Calculated properties

ordered Al$_{0.5}$In$_{0.5}$N in Cm, biaxial ε$_{∥}$ = -0.75%, (001) plane; r²SCAN; orientationally averaged effective hole mass (harmonic average) 0.467 m₀
yttrium scandium indium oxide (YScIn$_{2}$O$_{6}$) in R3; DFT-LDA; orientationally averaged effective hole mass (harmonic average) 1.498 m₀
gamma-Si$_{3}$N$_{4}$ in Fd$\bar{3}$m, biaxial ε$_{∥}$ = -1.6%, (110) plane; GFN1-xTB (tight binding); orientationally averaged effective hole mass (harmonic average) 0.902 m₀; total energy per atom referenced to zero strain 8.388 meV/atom; ⟨σ$_{∥}$⟩ (tension positive) -9.534 GPa
rubidium mercury fluoride (Rb$_{2}$HgF$_{4}$) in I4/mmm, at a pressure of 1 GPa; AM05; orientationally averaged effective hole mass (harmonic average) 0.824 m₀
BAl$_{3}$As$_{4}$ in Amm2, biaxial ε$_{∥}$ = +1.5%, (100) plane; DFT-LDA (remark: doubtful: the gap is so narrow that the bands may be inverted); orientationally averaged effective hole mass (harmonic average) 0.152 m₀
ordered GaP$_{0.5}$As$_{0.5}$ in Cm, -3% (100) biaxial strain, out-of-plane dimension fixed; DFT-LDA; orientationally averaged effective hole mass (harmonic average) 0.181 m₀; total energy per atom referenced to zero strain 26.31 meV/atom; ⟨σ$_{∥}$⟩ (tension positive) -7.001 GPa
ZrPtS4 in C2/m, +0.8% uniaxial strain along [001]; optB88-vdW; orientationally averaged effective hole mass (harmonic average) 0.815 m₀
vanadium iridium silicide (VIrSi) in F$\bar{4}$3m; r²SCAN (remark: doubtful); orientationally averaged effective hole mass (harmonic average) 0.854 m₀
Na2CoSnO4 in C2/m; GGA-PBE (remark: doubtful); orientationally averaged effective hole mass (harmonic average) 5.601 m₀
Bi2S3, sheet; GGA-PBEsol; orientationally averaged effective hole mass (harmonic average) 0.603 m₀
Al$_{3}$P$_{2}$As in P3m1; GGA-PBE; orientationally averaged effective hole mass (harmonic average) 0.311 m₀
bismuth iron aluminum oxide (Bi$_{2}$FeAlO$_{6}$) in R3; vdW-DF-cx (remark: not the ground state; doubtful); orientationally averaged effective hole mass (harmonic average) 3.817 m₀